Calculated properties

1. AgCrF₄ (No. 14), (100) surface plane, terminated by a half-occupied layer of Ag over F, from the bulk band edges: DFT-HSE06 ionisation energy 6.14 eV
2. SrGa₂O₄ (No. 14), lanthanum-on-strontium substitution (La(Sr)), 4e site (0.46, 0.74, 0.15): r²SCAN with HSE06 band edges (+1/0) charge transition level above the VBM 4.88 eV, donor ionization energy (+1/0) 0.05 eV
3. CaZrV₂O₈ (No. 119), chromium-on-zirconium substitution (Cr(Zr)): r²SCAN with HSE06 band edges zero-phonon transition energy for electron capture by the q = 0 defect 2.10 eV, relaxation energy E_rel (electron capture, initial charge 0) 1.17 eV, average vibrational quantum for electron capture by a centre of charge 0 65 meV, lower bound on the Huang–Rhys factor S for electron capture in charge state 0 17.9, classical energy barrier to non-radiative electron capture by the defect in charge state 0 0.19 eV, emission peak energy for radiative electron capture in charge state 0 0.93 eV
4. CaVO₃ (No. 2), (010) surface plane, terminated by O over Ca, from the bulk band edges: DFT-HSE06 ionisation energy 3.77 eV